RPBE//rev-vdW-DF2 predicts that the reaction Ru(Cp)* → Ru(cyclo[CCHCHCHCH])* + H* on Ru(0001) precovered with 3.9 CN per nm² (slab cell with a surface area of 1.02 nm²) (remark: this method puts whole depositions too far uphill) has a reaction energy for separately adsorbed reactants and products of 0.64 eV.